- rhombohedral KBrI6 in R-3m, #166: DFT (PBEsol) mean atomic volume 46.2 Å3/atom
- tetragonal Ti2WAl in P4/mmm, #123: optPBE-vdW bulk elastic modulus 142 GPa